{"formula": "fourfold vacancy beside two Y in HfO2 at Δμ(O) = −4.15 eV", "xc": "VASP (PBEsol, Makov-Payne)", "remark": "Fermi level 2 eV below the conduction edge", "ΔE_f [eV]": 3.13}